First-principles data

crystal, space group, functional, energy of formation [eV/atom]
MgCdZn8Se10, "Pm, #6", r²SCAN+rVV10, -0.9